Simulation summary

Q: What does ωB97M-V//ωB97X-D3(BJ) give for the gas-phase dissociation Cu(acac)(py)⁺ → Cu(py)⁺ + acac (acac: acetylacetonato, py: pyridine) (remark: not checked against measurements; the double hybrid and the other functionals disagree)?
A: The dissociation energy at 0 K is 3.13 eV.

Task: estimate the ωB97M-V//ωB97X-D3(BJ) result for the gas-phase dissociation Ti(NMe2)⁺ → Ti + NMe2⁺ (rearranged) (remark: not checked against measurements; a ground state's spin is unsure).
Answer: dissociation energy at 0 K 2.63 eV

Task: estimate the ωB97M-V//ωB97X-D3(BJ) result for the gas-phase dissociation MnCp(CO)(NCMe)⁺ → MnCp(NCMe) + CO⁺ (NCMe: acetonitrile) (remark: not checked against measurements; a ground state's spin is unsure).
Answer: dissociation energy at 0 K 9.26 eV

Task: estimate the ωB97M-V//ωB97X-D3(BJ) result for the gas-phase dissociation ZrH(vinyl)3⁺ (rearranged) → Zr(vinyl)3⁺ (rearranged) + H (remark: not checked against measurements).
Answer: dissociation energy at 0 K 2.80 eV

Task: estimate the ωB97M-V//ωB97X-D3(BJ) result for the gas-phase dissociation Sn(iPr)(NMe2)2⁺ → Sn(iPr)(NMe2) + NMe2⁺ (rearranged) (remark: not checked against measurements).
Answer: dissociation energy at 0 K 0.89 eV

Q: What does ωB97M-V//ωB97X-D3(BJ) give for removal of one neutral NiPr2 fragment from the free AsCl2(NiPr2)⁻ ion to leave AsCl2⁻ (remark: not checked against measurements; a ground state's spin is unsure)?
A: The dissociation energy at 0 K is 2.09 eV.

Task: estimate the ωB97M-V//ωB97X-D3(BJ) result for removal of one neutral chlorine atom from TaCl4(NiPr2)⁺ in vacuum to leave TaCl3(NiPr2)⁺ (remark: not checked against measurements; the ion is at best metastable).
Answer: dissociation energy at 0 K 1.63 eV

Q: What does ωB97M-V//ωB97X-D3(BJ) give for the gas-phase dissociation MoCl5(thf)⁺ → MoCl4(thf)⁺ + Cl (thf: tetrahydrofuran) (remark: not checked against measurements; far from the other functionals)?
A: The dissociation energy at 0 K is 1.02 eV.

Q: What does ωB97M-V//ωB97X-D3(BJ) give for the gas-phase dissociation CrO2(NEtMe)2⁺ → CrO2(NEtMe) + NEtMe⁺ (rearranged) (remark: not checked against measurements; the double hybrid and the other functionals disagree; spin-contaminated)?
A: The dissociation energy at 0 K is -0.03 eV.

Q: What does ωB97M-V//ωB97X-D3(BJ) give for the gas-phase dissociation BMe2(NC4H8)⁺ → BMe(NC4H8) + CH3⁺ (ligand: pyrrolidino) (remark: not checked against measurements)?
A: The dissociation energy at 0 K is 6.05 eV.

Q: What does ωB97M-V//ωB97X-D3(BJ) give for the gas-phase dissociation ZrH(vinyl)3⁺ (rearranged) → ZrH(vinyl)2 + C2H3⁺ (remark: not checked against measurements)?
A: The dissociation energy at 0 K is 6.02 eV.

Task: estimate the ωB97M-V//ωB97X-D3(BJ) result for the gas-phase dissociation NbF5(SMe2)⁻ → NbF4(SMe2)⁻ (as loosely held pieces) + F (remark: not checked against measurements).
Answer: dissociation energy at 0 K 5.78 eV

Task: estimate the ωB97M-V//ωB97X-D3(BJ) result for the gas-phase dissociation Si(NH2)(NMe2)⁺ → Si(NH2) + NMe2⁺ (rearranged) (remark: not checked against measurements).
Answer: dissociation energy at 0 K 1.57 eV

Task: estimate the ωB97M-V//ωB97X-D3(BJ) result for the gas-phase dissociation NiH(iPr-amd)⁻ → Ni(iPr-amd) + H⁻ (iPr-amd: N,N'-diisopropylacetamidinato) (remark: not checked against measurements).
Answer: dissociation energy at 0 K 2.95 eV

Q: What does ωB97M-V//ωB97X-D3(BJ) give for the gas-phase dissociation VEt3(OH)⁺ → VEt3 + OH⁺ (remark: not checked against measurements)?
A: The dissociation energy at 0 K is 10.33 eV.

Task: estimate the ωB97M-V//ωB97X-D3(BJ) result for the gas-phase dissociation Co(CO)2(NO)(NMe3)⁺ → Co(CO)2(NMe3)⁺ + NO (remark: not checked against measurements; spin-contaminated).
Answer: dissociation energy at 0 K 0.78 eV

Q: What does ωB97M-V//ωB97X-D3(BJ) give for the gas-phase dissociation LaCl2(OtBu)⁻ → LaCl2 + OtBu⁻ (remark: not checked against measurements)?
A: The dissociation energy at 0 K is 4.32 eV.

Q: What does ωB97M-V//ωB97X-D3(BJ) give for the gas-phase dissociation VH(vinyl)3⁻ (rearranged) → V(vinyl)3⁻ (rearranged) + H (remark: not checked against measurements; unsure, as CCSD(T) disagrees)?
A: The dissociation energy at 0 K is 2.76 eV.